Simulation summary

According to HSE, O2 Pb1 [P3̄m1, No. 164] has a computed smallest direct gap of 1.48 eV.

According to HSE, AcPaO4 [R-3m] has a computed smallest direct gap of 3.54 eV.

According to HSE, Cs1 Na1 O3 Ti1 [Cmcm, No. 63] has a computed smallest direct gap of 5.22 eV.

According to r²SCAN, Ba3 H3 P1 [R3̄c, No. 167] has a computed smallest direct gap of 1.45 eV.

At the HSE level, Ga4AlAs5 [Cmc21] shows a computed smallest direct gap of 1.68 eV. Experimentally, Al0.2Ga0.8As (alloy, F-43m) has a band gap of 1.7 eV (film, host layers of quantum well solar cell).

According to HSE, Cs1 F5 Pb2 [I4/mcm, No. 140] has a computed smallest direct gap of 5.33 eV.

At the HSE level, N3 Na1 Si2 [Cmc2₁, No. 36] shows a computed smallest direct gap of 5.83 eV.

At the HSE level, α-K₂ZnBr₄ shows a computed smallest direct gap of 4.96 eV.